Simulation summary

Q: What does HISS give for H interstitial in 10:1:1 (In:Ga:Zn) amorphous In-Ga-Zn oxide (177-atom sample no. 6, Fermi level at the conduction band minimum, against ½H2) (remark: a learned potential made the glass; the activation energy is too high, to judge by measurements)?
A: The lowest formation energy plus long-range migration barrier (charge +1) is -0.05 eV.

Task: estimate the r2SCAN result for the (P_C–Mg_Si) defect complex in 4H-SiC (on the quasi-cubic site of C and the quasi-cubic site of Si, net spin 1 μB at charge 0 and 0 μB at charge -1).
Answer: mass-weighted displacement ΔQ between the charge states (0/-1) 0.74 amu^½ Å and largest displacement of an atom between the charge states (0/-1) 0.06 Å